Simulation summary

| Compound | Case | Method | Shortest bond length Ni-Ni [Å] | Longest bond length Ni-Ni [Å] |
|---|---|---|---|---|
| adsorbate-free Ni (100) facet | surface Ni atom (bonded to 12 Ni; 1.7 Å below the surface's top heavy atom; one of 16 alike) | r²SCAN+rVV10 | 2.41 | 2.47 |